With rSCAN, we obtain for HfZrTi2Mo2N6 in Pm, monoclinic (remark: doubtful: it includes the strain energy of another functional's geometry) an E_mix (ref. ZrTiMoN3 and HfTiMoN3, both Pm) of 0.859 meV/atom.